formula; case; method; remark; Zn 2p3/2 BE (vs. E_vac of the adsorbate-free surface, one-point calibration to experiment) [eV]
hydroxylated wz-ZnO(0001) (5.6 μ-OH nm⁻²); "surface Zn atom (bonded to 3 O, and to C of the adsorbate; 1.0 Å below the adsorbate-free surface's top heavy atom) beside reacted GaEt3 (split into C4H10Ga (on O) and C2H5 (on Zn)), coverage 0.92 per nm²"; HSE06 ΔSCF on r2SCAN+rVV10 geometries; "its lab check passed, but had no case like this; the slab has an unscreened polarization field; the slab's own field lowers the top's lines by roughly 0.2 eV against the substrate's; its calibration, in a metal, may not carry over; other products may be lower"; 1023.89